Simulation summary

Task: estimate the r2SCAN+rVV10 result for the band of the torsion of OH bonded to B (mixed with the skeletal bend at B bonded to three O; the lower in wavenumber of 2 such; 2 modes per cell) at the reacting site before the step B-O-H* + Hf(NMe2)4 → B-O-Hf(NMe2)3* + HNMe2 (earlier: BCl3 binds at O-H and loses Cl as HCl, then H2O replaces the grafted group's Cl with OH, releasing HCl (twice)) on hydroxylated α-cristobalite SiO₂(101) (single silanols, 4.9 OH/nm²) (1.6 nm² per periodic cell) (remark: not checked against measurements; less sure, as it couples to atoms that were held).
Answer: infrared intensity per cell for polarization perpendicular to the surface 92 km/mol

Task: estimate the PBEsol on HSE06 geometries result for the Sc–Zr complex (Sc_Al–Zr_Al) in wurtzite aluminum nitride (P6₃mc) (charge -1, spin 1, about Cs symmetry, nucleus: Al with 4 N at 1.84 to 1.90 Å, 3.19 Å from the atom with the most spin, mean of 2 alike).
Answer: e²qQ/h of ²⁷Al -2.91 MHz and net unpaired spin inside the atomic Voronoi polyhedron 0.009 electrons

Q: What does HISS give for the Sr–Li complex (Sr_Hf–Liᵢ) in m-hafnium dioxide (spin state with total moment 0 μB for defect charge +1 and 1 μB for defect charge 0) (remark: one charge is never the lowest (negative U); the host also self-traps holes; such values missed their lab check)?
A: The vertical optical transition energy for hole ionization at q = +1 is 6.47 eV.

Q: What does r²SCAN give for a Zn atom (bonded to 4 O; 3.94 Å from the defect) at interstitial H (charge -1; as H on metal; nearest metals Zn at 1.6 Å, Zn at 1.7 Å, In at 3.0 Å, Zn at 3.0 Å and In at 3.1 Å) in amorphous In-Zn mixed oxide with a molar In-to-Zn ratio of 1:3 (remark: not checked against measurements; a learned potential made the glass; the structure isn't a minimum in HSE06; usually not the lowest form at this charge; without the cell's charged background, about 0.2 eV higher per unit of positive charge; with the core hole its sign may differ)?
A: The initial-state chemical shift of the Zn 1s binding energy from its mean in the defect-free film is -0.11 eV and the initial-state Zn 1s core-level binding energy shift relative to the same atom in the defect-free structure is -0.07 eV.

Task: estimate the HSE06 result for 2 H added to a regular As-As bond near the interface of Al₂O₃ on the As-terminated (001) face of In₀.₅Ga₀.₅As (in the In₀.₅Ga₀.₅As layer, 1.2 Å from its lower arsenic-terminated (001) boundary with Al₂O₃ (interface 2)) (remark: one site in one model; this method missed its lab check).
Answer: isotropic As-75 hyperfine coupling constant of the atom with the largest spin density, charge state +1 72.1 MHz

Q: What does PBE0-D3(BJ)/SMD//B3LYP-D4 give for HF₂⁻-induced rupture of the Ge–Ge bond in the model germanium cluster GeH₂(OH)-GeH₃ in water with NH₄⁺ present (adduct-free direct pathway, 1 M etchant as a preformed complex, 3 added explicit waters) (remark: this method missed its lab check)?
A: The ΔG of the reactant complex vs. separated reactants (25 °C) is 19.3 kJ/mol, the ΔG(TS1) relative to reactants at infinite separation, Ge-F forms, Ge-Ge breaks, 2 H transfers, 25 °C is 130.9 kJ/mol, the G_rel of the intermediate after bond scission and attachment of a new group to the center (25 °C, reference: separated reactants) is 119.8 kJ/mol, the Gibbs free energy of the second transition state (H transfer) relative to the separated reactants at 25 °C is 119.2 kJ/mol and the relative Gibbs energy of the post-reaction complex (25 °C, separated reactants as zero) is 14.5 kJ/mol.

Task: estimate the r2SCAN on HSE06 geometries result for the Cl–H complex (Cl_O–Hᵢ) in monoclinic zirconium oxide (P2₁/c) (q = +1, S = 1/2, 3-fold coordinated O site with a mean Zr–O distance of 2.09 Å, approximate C1 symmetry) (remark: this charge is never the stable one).
Answer: total spin population on the Cl atoms 0.02 electrons, total spin population on the H atoms 0.03 electrons, total spin population on the O atoms 0.26 electrons and total spin population on the Zr atoms 0.69 electrons

Q: What does r2SCAN ΔSCF on r2SCAN+rVV10 geometries give for a Cl atom (bonded to Si, and to Cu of the surface; one of 2 alike) of intact adsorbed SiCl3 on bare Cu(111) surface (adsorbate coverage of 1.14 per nm²) (remark: not checked against measurements)?
A: The BE(Cl 2p3/2) + Φ(adsorbate-free surface) − BE(Cl 2p3/2, Cl bonded to H in HCl gas) is -3.53 eV, the Cl 2p3/2 BE shift, initial-state part (adsorbate-free surface WF added, reference: Cl bonded to H in gas-phase HCl) is 0.27 eV and the Cl 2p3/2 BE shift due to final-state effects, referenced to Cl bound to H in HCl vapor (WF of the adsorbate-free surface added to the BE) is -3.80 eV.

Q: What does r2SCAN with HSE06 band edges + a polaron self-interaction correction give for Ce on Ge's site in alpha-quartz GeO2 (P3121) (remark: such peaks were too low in GaN; not checked against measurements)?
A: The photoluminescence peak energy for radiative recombination of a conduction-band electron with the defect in charge state +1 is 2.45 eV.

Q: What does HSE06 on r2SCAN geometries give for an O atom (neighbours Ga at 1.85 Å (which has 3 O), Zn at 2.01 Å (4 O), In at 2.33 Å (5 O), In at 2.46 Å (6 O); 2.61 Å from the defect) at an O vacancy holding one H (charge -1; as H on metal; the missing O was bonded to 1 Ga and 3 Zn; nearest metals Ga at 1.8 Å, Zn at 1.9 Å, Zn at 2.5 Å, Zn at 2.9 Å and Zn at 3.3 Å) in amorphous In-Ga-Zn oxide (In:Ga:Zn = 2:1:3) (remark: such values missed their lab check; a learned potential made the glass; it may ionize in a larger cell; metals trap two of the electrons, and in HSE06 such forms are almost never as stable as charge +1)?
A: The C_Q(¹⁷O) is 3.87 MHz and the η (EFG) is 0.06.

Task: estimate the r²SCAN result for Mg on Si's site next to a vacancy of Si in 4H-SiC (P63mc) (on the quasi-cubic site of Si and the quasi-cubic site of Si, net spin 0 μB at charge 0 and 1 μB at charge -1, in a metastable form at charge -1) (remark: the same atoms are lower as another defect; the spin is unsure; may be a broken-symmetry spin state; other motions may carry the capture; such barriers missed their lab check, and real ones can be far lower).
Answer: nonradiative electron capture barrier in the Marcus approximation, charge state 0 before capture 0.79 eV

Task: estimate the LAK on r2SCAN geometries result for a Zn atom (neighbours O at 1.82, 1.88 and 1.94 Å; nearest metal Ga at 2.72 Å; 3.38 Å from the defect) at an O vacancy (charge +2; the missing O was bonded to 1 In, 1 Ga and 2 Zn; nearest metals Ga at 2.5 Å, In at 2.6 Å, Zn at 2.6 Å, Zn at 3.4 Å and Ga at 3.5 Å) in amorphous mixed oxide of indium, gallium and zinc in the atomic proportions 1:2:1 (remark: such values missed their lab check; a learned potential made the glass).
Answer: ⁶⁷Zn quadrupole coupling constant (C_Q) 51.5 MHz and η (EFG) 0.65

Q: What does HISS give for Pt on C's site in C (Fd-3m) (net spin 1 μB at charge +1 and 0 μB at charge 0) (remark: the spin is unsure; this method missed its lab check)?
A: The (0/+) level relative to the valence band maximum is 2.73 eV and the (0/+) level's depth below the conduction band minimum is 3.29 eV.

Task: estimate the HSE06 result for a Re substitutional on Zn (Re_Zn) in ordered Mg₀.₁₂₅Zn₀.₈₇₅Se (F4̄3m) (ordered compound, not a random alloy, Wyckoff site 4b, 4 × Se at d_avg = 2.47 Å).
Answer: shortest Re–Se bond length, q = +3 2.35 Å, rhenium displacement from the lattice site in the +3 charge state 0.03 Å, shortest Re–Se bond length, q = +2 2.39 Å, rhenium displacement from the lattice site in the +2 charge state 0.02 Å, shortest Re–Se bond length, q = +1 2.42 Å and rhenium displacement from the lattice site in the +1 charge state 0.02 Å

Task: estimate the r2SCAN-D4/SMD//B3LYP-D4 result for the wet chemical oxidation of the Si-Ge bond in SiGe (cluster model SiH(OH)₂-GeH₃) by ClO⁻ in water (concerted oxidation pathway, an alternative to the lowest one located, 3 additional explicit waters, etchant concentration 1 mol/L) (remark: this method missed its lab check; only the oxidant's O transfer was searched, and its Cl transfer may be much faster; ωB97M-V's barriers for Ge and SiGe are far above those from measured etch rates).
Answer: Gibbs free energy barrier at 25 °C (largest rise from the reactants or any preceding minimum) 31.1 kJ/mol

Q: What does r2SCAN+rVV10 give for a wurtzite Al₀.₈₆B₀.₁₄N(0001) film sandwiched between Ti-terminated TiN(111) electrodes under short-circuit conditions (film thickness 8 cation layers, ordered zigzag chains of the minor cation, B1-TiN constrained to the film's in-plane lattice, one domain) (remark: this method missed its lab check; an interface reacted; includes any change in the interface's bonding)?
A: The change in electron Schottky barrier height on polarization reversal (P away from minus toward the electrode) is -0.50 eV and the effective screening length of the metal–ferroelectric interface is -0.016 Å.

Q: What does r²SCAN give for an In atom (neighbours O at 2.10, 2.12, 2.15, 2.17 and 2.25 Å; H at 2.30 Å; nearest metal Zn at 3.07 Å; 2.28 Å from the defect) at an O vacancy holding one H (charge 0; as H on metal; the missing O was bonded to 2 In, 1 Ga and 1 Zn; nearest metals Ga at 1.8 Å, Zn at 2.0 Å, In at 2.3 Å, In at 3.6 Å and In at 3.7 Å) in InGaZnO₄ (amorphous, quench rate = 270 K/ps) (remark: not checked against measurements; a learned potential made the glass; this method's Ga and In couplings were 30 to 70% too small in two measured radicals; the isotropic part lacks core polarization; this form is never the stable one in HSE06)?
A: The a_iso(¹¹⁵In) is 80.3 MHz, the smallest-magnitude principal value of the ¹¹⁵In hyperfine tensor is 78.2 MHz, the ¹¹⁵In hyperfine interaction along the principal axis of second-strongest coupling is 78.8 MHz and the ¹¹⁵In A-tensor principal value (largest by absolute value) is 83.9 MHz.

Task: estimate the LC-ωPBE-D3(BJ)/SMD//B3LYP-D4 result for HF-induced Zr–O bond scission in Zr(OSiH₃)₂(OH)-OSiH₃ (a cluster representing zirconium silicate) in water (extra explicit waters: 3, etchant: 1 M, path: new group binds to the metal first) (remark: this method missed its lab check; includes the metal's uptake of water; the metal may hold too few waters; forms with a further bridge, which can be much lower, were left out).
Answer: relative Gibbs energy of the post-reaction complex (25 °C, separated reactants as zero) -40.6 kJ/mol

Task: estimate the LDA on r2SCAN+rVV10 geometries result for a shorted capacitor of polar (Pca21) Hf0.5Zr0.5O2 (001) between Si-ended CoSi2(001) electrodes (8 cation planes thick, ordered alloy, fluorite-type CoSi2 strained to fit the film, abrupt single-domain model, polarization counted from cubic fluorite, with 1/2 O added for each outermost cation at its top interface, polarized away from the top interface) (remark: not checked against measurements; the electrode is strained by up to 5.1%; includes any change in the interface's reconstruction).
Answer: uncorrected ΔEox (stoichiometric → oxidised interface, vs. O₂ at 0 K) -4.17 eV per O added

Q: What does TASK give for H interstitial near the Si(001) interface with HfO₂ (0.1 Å into the amorphous HfO2 from interface 2, the lower (001) face of Si against HfO2, bonded to 1 O at charge +1, bonded to 1 H at charge -1) (remark: one site in one model; shallow levels aren't counted; the defect moves or rebonds away from this site; its depth differs with its charge)?
A: The stable charge state q for EF = EV (Si) is 1 e and the stable charge q with the Fermi energy at the bottom of the Si conduction band is -1 e.

Task: estimate the r²SCAN result for an O atom (bonded to 1 Ga and 2 Zn at 1.77 to 1.93 Å) in amorphous In-Ga-Zn oxide (In:Ga:Zn = 1:3:6) (defect-free, quenched sample 6) (remark: such values missed their lab check; a learned potential made the glass).
Answer: C_Q(¹⁷O) 4.54 MHz and η (EFG) 0.74

Q: What does DD-r2SCAN give for a missing La atom (v_La) in rhombohedral perovskite lanthanum aluminum oxide (spin state with total moment 2 μB for defect charge -1 and 1 μB for defect charge -2)?
A: The total mass-weighted distortion ΔQ (-1/-2) is 3.78 amu^½ Å and the peak atomic displacement for the -1/-2 charge-state pair is 0.24 Å.

Q: What does ωB97M-V/SMD//B3LYP-D4 with 12 explicit outer waters plus a DLPNO-CCSD(T) correction found without them give for the acid dissociation [Cd(C₂HO₄)(H₂O)₅]⁺(aq) ⇌ [Cd(C₂O₄)(H₂O)₄](aq) + H₂O + H⁺(aq) (ligand, in any protonation state: oxalate) (remark: the same calculation in ωB97M-V/SMD missed its lab check; the method's mean absolute error on like measurements is 1.9 log units)?
A: The −log Ka at 25 °C is 0.2.

Task: estimate the r²SCAN result for an O vacancy with added F near the interface of amorphous SiO2 on amorphous InGaZnO4 (model 2) (1.3 Å into the amorphous InGaZnO4 from interface 2) (remark: one site in one model; a lower structure may be missing; not checked against measurements).
Answer: E_bind (> 0 if bound) relative to interstitial F 7.0 Å into amorphous InGaZnO₄, EF at VBM (a-InGaZnO₄) 1.83 eV

Q: What does B3LYP-D4/C-PCM give for GeH₂(GeH₃)-GeH₃ (Ge cluster model), second transition state of Ge-Ge bond cleavage by HF₂⁻ in aqueous solution (4 further explicit waters, etchant at 1 mol/L, direct path with no adduct; at this point: H transfer) (remark: the vibrations don't confirm a saddle)?
A: The Ge–Ge distance to the leaving group is 3.702 Å and the imaginary frequency magnitude is 25 cm^-1.

Q: What does LAK on r2SCAN geometries give for an O atom (bonded to 1 In, 1 Ga and 1 Zn; 2.97 Å from the defect) at an O vacancy with one H 2.6 Å away (charge -1; as H on metal; the missing O was bonded to 2 In and 2 Zn; the metals nearest to the vacant site are Zn at 1.6 Å, In at 1.9 Å, In at 2.1 Å, Zn at 2.5 Å and Zn at 3.5 Å) in amorphous mixed oxide of indium, gallium and zinc in the atomic proportions 2:1:1 (remark: such values missed their lab check; a learned potential made the glass; metals trap two of the electrons, and in HSE06 such forms are almost never as stable as charge +1)?
A: The C_Q(¹⁷O) is 4.98 MHz.

Q: What does r2SCAN+rVV10//rev-vdW-DF2 give for the surface reaction CH₃CCHC(CH₂)O* → CH₃CCHCCH₂* + O* over θ-CuAl₂(101) (Al/Cu termination) (remark: not checked against measurements)?
A: The reaction energy E_rxn, non-interacting separate adsorbates is -1.12 eV.

Task: estimate the PBEsol result for the band of the antisymmetric C-H stretch of CH3 bonded to N (2 modes per cell) at the reacting site after the step SiMe3* → SiMe2* + Me* (earlier: SiMe3(NMe2) dissociates at its bond to NMe2) on bare Ir(111) (1.0 nm² cell) (remark: such values missed their lab check in r2SCAN+rVV10; the product may have lower forms).
Answer: harmonic vibrational frequency (intensity-weighted average) 2995 cm^-1

Q: What does HSE06 give for extra O atom at an interstitial site near the amorphous Al₂O₃/amorphous In₃GaZn₂O₈ interface (2.8 Å into the amorphous In3GaZn2O8 from interface 1, bonded to 1 In + 1 O + 1 Zn at charge +2, bonded to 1 Al + 2 In + 1 Zn at charge -2, Fermi level at the VBM of amorphous In3GaZn2O8, against O2 molecules) (remark: one site in one model; its depth differs with its charge; not checked against measurements)?
A: The E^f (q = -1) is 3.18 eV and the E^f (q = -2) is 3.92 eV.

Task: estimate the r2SCAN+rVV10 result for the band of the antisymmetric As-H stretch of AsH2 bonded to Si (one mode per cell) at the reacting site after the step AsH3(g) → AsH2* + H* (at an adatom and the nearest rest atom (bare Si and bare Si)) on adsorbate-free Si(111)-2×2 surface with adatoms (1.5 nm² per periodic cell) (remark: the product may have lower forms).
Answer: ⟨d⟩ of the stretching bonds 1.521 Å and bond-projected interatomic force constant in Cartesian coordinates 16.8 eV/Å²

Task: estimate the PBE0-D3(BJ) on r2SCAN+rVV10 geometries result for the reaction Ca-O + HF → Ca-F + H-O of one molecule with one Ca-O bond in amorphous CaMgSi₂O₆ network (at one 2.29 Å bond picked for a low transition state, with the attacked Ca bonded to 7 O, and the leaving O to 1 Si, 1 Mg and 1 Ca at angles of 93° and 143° to the bond) (remark: the same calculation in r2SCAN+rVV10 missed its lab check on reaction energies; a learned potential made the glass; other bonds change too; the search is unsure in glasses with a metal; the molecule falls apart with no barrier; includes a lasting rearrangement of the glass).
Answer: product-state energy with the free molecule plus empty glass as the zero of energy (negative = more stable) -1.54 eV

Q: What does TASK give for the oxygen vacancy near the interface between Al₂O₃ and As-terminated GaAs(001) (d = 4.7 Å from interface 1 (upper As-terminated GaAs(001)/a-Al₂O₃ interface) into amorphous Al₂O₃, coordinated by 2 Al) (remark: one site in one model; one charge is only metastable; a lower structure may be missing; the same calculation in HSE06 missed its lab check)?
A: The energy of the +2/+1 transition level relative to the valence-band edge of GaAs is -0.33 eV and the energy of the +2/0 transition level relative to the valence-band edge of GaAs is -0.66 eV.